With r²SCAN, we obtain for InPt2Sn (space group Pmmn) a daylight transmittance of a 10 nm film of 38 %. With r²SCAN, we obtain for CaPt2Si2Zn (space group P-3m1) a daylight transmittance of a 10 nm film of 35 %. With r2SCAN+rVV10, we obtain for Ag2NaSrTe4 (space group I4mm) a daylight transmittance of a 10 nm film of 73 %. Calculations on Au2BiCa2 (space group P4/mbm) with r2SCAN+rVV10 yield a daylight transmittance of a 10 nm film of 38 %. Calculations on AlB2 (aluminum diboride) (space group P6/mmm) with r²SCAN yield a daylight transmittance of a 10 nm film of 52 %. With r2SCAN+rVV10, we obtain for CH5S (space group Cc) a daylight transmittance of a 10 nm film of 87 %. With r2SCAN+rVV10, we obtain for BaBr3 (space group P21/m) a daylight transmittance of a 10 nm film of 82 %. Calculations on Ag3Ca2Zn (space group Fmmm) with r²SCAN yield a daylight transmittance of a 10 nm film of 34 %.